Simulation summary

DFT-LDA run on LiFeF₃ in Cmc2₁ finished: lattice constant a = 2.717 Å, b-axis lattice constant = 14.81 Å, unit-cell parameter c = 4.845 Å, D_calc = 4.080 g/cm^3, ⟨dNN⟩ = 1.914 Å, minimum first-shell coordination distance d_min of F = 1.858 Å
r2SCAN meta-GGA run on AuCoSn2 in P3m1, +1.5% biaxial strain in the (0001) plane finished: lattice constant a = 4.170 Å, unit-cell parameter c = 15.74 Å, D_calc = 10.37 g/cm^3, ⟨dNN⟩ = 2.596 Å, minimum first-shell coordination distance d_min of Co = 2.365 Å, longest Co–neighbour distance in the first coordination sphere = 2.691 Å
DFT-LDA run on CsCeO₂ in P4/mmm, +2% uniaxial strain along [001] finished: lattice constant a = 4.370 Å, unit-cell parameter c = 4.521 Å, D_calc = 5.866 g/cm^3, ⟨dNN⟩ = 2.425 Å, minimum first-shell coordination distance d_min of Ce = 2.185 Å, longest Ce–neighbour distance in the first coordination sphere = 2.185 Å
PBE+U run on Mg3Eu2Sb4 in Cmce finished: lattice constant a = 6.702 Å, b-axis lattice constant = 16.89 Å, unit-cell parameter c = 8.790 Å